Computed values

crystal; space group; theory; cell volume per atom [Å^3/atom]
strontium nickel sulfide Sr4NiS6; R-3c, rhombohedral; PET-OMat-S (machine-learned potential); 24
TlIn2WO3F3; R3, rhombohedral; GGA-PBEsol; 17